Simulation summary

| Formula | Symmetry | Case | Functional | Remark | Result | measured |
|---|---|---|---|---|---|---|
| PbZnSSe | #38 | - | rev-vdW-DF2 | - | DOS within ~0.2 eV of E_F 0.287 states/eV per atom; avg. Fermi velocity v_F 3.593 10⁵ m/s | - |
| Laves phase CsBi2 | - | - | r²SCAN | doubtful: the k-mesh, or the interpolation on it, may be too coarse | DOS within ~0.2 eV of E_F 0.718 states/eV per atom | - |
| Co4AgCu3 | #139 | - | optB86b-vdW | - | DOS within ~0.2 eV of E_F 1.065 states/eV per atom; spin polarisation in the vicinity of the Fermi level -72.03 %; highest spin moment of any atom 1.697 μ_B | - |
| siderite (FeCO3) | #167 | - | GGA-PBE | - | DOS within ~0.2 eV of E_F 0.900 states/eV per atom; spin polarisation in the vicinity of the Fermi level -100 %; highest spin moment of any atom 3.642 μ_B | ordered moment = 5 μB (calcite type, for Fe, neutron diffraction) |
| AgGaSn | #107 | - | GGA-PBEsol | doubtful | DOS within ~0.2 eV of E_F 0.402 states/eV per atom; avg. Fermi velocity v_F 11.52 10⁵ m/s | - |
| Sc3NiC4 | #71 | - | GGA-PBEsol | - | DOS within ~0.2 eV of E_F 0.275 states/eV per atom | - |
| MgCu2 | #191 | at the lattice parameters of LaCu2 | PBE+D3(BJ) | - | DOS within ~0.2 eV of E_F 0.370 states/eV per atom; avg. Fermi velocity v_F 9.621 10⁵ m/s | - |
| orthorhombic NiGe | - | under 9 GPa | GGA-PBE | - | DOS within ~0.2 eV of E_F 0.264 states/eV per atom | - |
| RbCuAlN2 | #115 | ε_biax = +1.5% in the (001) plane | r²SCAN | - | DOS within ~0.2 eV of E_F 0.607 states/eV per atom | - |
| AlB2-type TaB2 | #191 | - | MS2 | - | DOS within ~0.2 eV of E_F 0.329 states/eV per atom; avg. Fermi velocity v_F 8.930 10⁵ m/s | - |
| TiMo | Cmmm | -0.8% uniaxial strain along [010] | PBEsol+SOC | - | DOS within ~0.2 eV of E_F 1.234 states/eV per atom; avg. Fermi velocity v_F 4.342 10⁵ m/s | - |
| RuCoSi4 | #123 | under 4 GPa | r²SCAN | - | DOS within ~0.2 eV of E_F 0.345 states/eV per atom | - |
| Mn3S2Te | #156 | - | r²SCAN | not the ground state | DOS within ~0.2 eV of E_F 0.162 states/eV per atom; spin polarisation in the vicinity of the Fermi level -40.87 %; highest spin moment of any atom 4.344 μ_B | - |
| Ca2CdGe | Fmmm | -1% uniaxial strain along [001] | GGA-PBE | - | DOS within ~0.2 eV of E_F 0.353 states/eV per atom; strain energy E_s 0.606 meV atom⁻¹; uniaxial tensile stress (negative in compression) -0.578 GPa | - |
| InAlPSb | #156 | - | GGA-PBEsol | - | DOS within ~0.2 eV of E_F 0.090 states/eV per atom | - |
| HgZn2In | #216 | - | DFT-LDA | - | DOS within ~0.2 eV of E_F 0.348 states/eV per atom; avg. Fermi velocity v_F 16.31 10⁵ m/s | - |